DFT results

crystal & space group & system & method & result \\
\hline
tetragonal ZrNbRu intermetallic & I4mm & in the TaNbRu lattice & HSE06 & density of states within about 0.2 eV of the Fermi energy 0.297 states/eV per atom; mean Fermi speed 7.807 10⁵ m/s \\
TaW2Nb & Pm & - & r²SCAN+SOC & density of states within about 0.2 eV of the Fermi energy 0.747 states/eV per atom; mean Fermi speed 5.386 10⁵ m/s \\
orthorhombic hafnium boride HfB & Pnma & in the TiB lattice & LDA & density of states within about 0.2 eV of the Fermi energy 0.499 states/eV per atom \\
cubic LaYCu$_4$ intermetallic & F$\bar{4}$3m & - & WC & density of states within about 0.2 eV of the Fermi energy 1.037 states/eV per atom \\
orthorhombic chromium boride CrB$_4$ & Immm & biaxially strained by -1.6% in the (001) plane & PBEsol & density of states within about 0.2 eV of the Fermi energy 0.083 states/eV per atom; strain energy per atom 8.161 meV atom⁻¹; avg. in-plane stress (+ = tension) -11.72 GPa \\
cubic TaHfWMo intermetallic & F$\bar{4}$3m & in the TaNbWMo lattice & MS2 & density of states within about 0.2 eV of the Fermi energy 1.068 states/eV per atom; mean Fermi speed 5.852 10⁵ m/s \\
tetragonal Ni$_2$AuCu$_3$ intermetallic & P4/mmm & - & rSCAN & density of states within about 0.2 eV of the Fermi energy 0.611 states/eV per atom \\
CrB-type NbB & Cmcm & - & r2SCAN & density of states within about 0.2 eV of the Fermi energy 0.226 states/eV per atom; mean Fermi speed 6.194 10⁵ m/s \\